First-principles data

## Ta2NbMoC4 (Cm), +2.4% biaxial strain in the (001) plane
PBE results
unit-cell parameter a: 10.65 Å
b: 3.218 Å
lattice parameter c: 5.415 Å
crystallographic density D$_{x}$: 10.88 g cm⁻³
nearest-neighbor distance averaged over all atoms: 2.204 Å
shortest bond length from C to its first coordination sphere: 2.183 Å

## 1T-HfSe2 (P-3m1), -0.5% biaxial strain in the (0001) plane
PBE+D3(BJ) results
unit-cell parameter a: 3.697 Å
lattice parameter c: 6.090 Å
crystallographic density D$_{x}$: 7.752 g cm⁻³
nearest-neighbor distance averaged over all atoms: 2.663 Å
shortest bond length from Hf to its first coordination sphere: 2.663 Å
distance from hafnium to the furthest atom in its first coordination sphere: 2.663 Å
experimental value: unstrained HfSe2 (P-3m1): a = 3.75, c = 6.16 Å (X-ray diffraction), density 7.46 g/cm³